Calculated properties

PaOTe (space group No. 129) by r2SCAN+rVV10 => field gradient Vzz (O) 0.23 ×10²¹ V/m², field gradient's asymmetry (O) 0.00, quadrupole coupling size (O) 0.144 MHz, highest NQR line (O) 0.043 MHz, field gradient Vzz (Te) -1.92 ×10²¹ V/m², field gradient's asymmetry (Te) 0.00
Ba2PoO4 (space group No. 139) by r²SCAN => field gradient Vzz (Ba) -10.9 ×10²¹ V/m², field gradient's asymmetry (Ba) 0.00, quadrupole coupling size (Ba) 62.0 MHz, highest NQR line (Ba) 31.0 MHz, field gradient Vzz (Po) -14.4 ×10²¹ V/m², field gradient's asymmetry (Po) 0.00
BaRh2Si2 (space group Fddd) by r²SCAN => field gradient Vzz (Si) 4.42 ×10²¹ V/m², field gradient's asymmetry (Si) 0.51
YCo2Rh2B4 (space group No. 105) by r²SCAN => field gradient Vzz (Rh) -3.15 ×10²¹ V/m², field gradient's asymmetry (Rh) 0.75
YSc2HfRh4 (space group R-3m) by r²SCAN => field gradient Vzz (Y) 0.62 ×10²¹ V/m², field gradient's asymmetry (Y) 0.00, field gradient Vzz (Sc) 0.23 ×10²¹ V/m², field gradient's asymmetry (Sc) 0.00, quadrupole coupling size (Sc) 1.21 MHz, highest NQR line (Sc) 0.260 MHz
InTaS2 (space group No. 187) by r²SCAN => field gradient Vzz (In) 6.21 ×10²¹ V/m², field gradient's asymmetry (In) 0.00, quadrupole coupling size (In) 116 MHz, highest NQR line (In) 19.3 MHz, field gradient Vzz (Ta) -10.5 ×10²¹ V/m², field gradient's asymmetry (Ta) 0.00
Mg3IrPt2In3 (space group No. 189) by r²SCAN => field gradient Vzz (Mg) -0.48 ×10²¹ V/m², field gradient's asymmetry (Mg) 0.33, quadrupole coupling size (Mg) 2.30 MHz, highest NQR line (Mg) 0.675 MHz, field gradient Vzz (In) -11.1 ×10²¹ V/m², field gradient's asymmetry (In) 0.33
K2CuP4O12 (space group No. 9) by r2SCAN+U => field gradient Vzz (Cu) -20.7 ×10²¹ V/m², field gradient's asymmetry (Cu) 0.18, quadrupole coupling size (Cu) 110 MHz, highest NQR line (Cu) 55.4 MHz